Formula; Space group; Method; Result; measured
MoO3-II; P21/m; r2SCAN+rVV10; "density ρ 4.84 g/cm^3; formation energy with respect to competing phases 24 meV/atom; cohesive energy 5.71 eV atom⁻¹"; MoO3 (orthorhombic, Pnma): density = 4.692 g/cm³, cohesive energy = 2136 kJ/mol (atomization energy at 0 K)
HNi2; Pn-3m; r2SCAN; magnetic moment per atom 0.33 μ_B/atom; -